Simulation summary

compound	space group	method	remark	Fe spin moment [Bohr magnetons]	measured
chalcopyrite copper iron sulfide	-	revTPSS	-	3.07	ordered moment = 3.9 μB (chalcopyrite, for Fe)
terbium iron garnet (Tb3Fe5O12)	-	vdW-DF3-opt2	4f moments left out	3.48	-
ferric selenite (Fe2(SeO3)3)	P6_3/m	r²SCAN+U	-	3.95	-
ilmenite iron(II) titanate	R-3	RPBE	-	3.36	ordered moment = 4 μB (for Fe, approximate, neutron diffraction)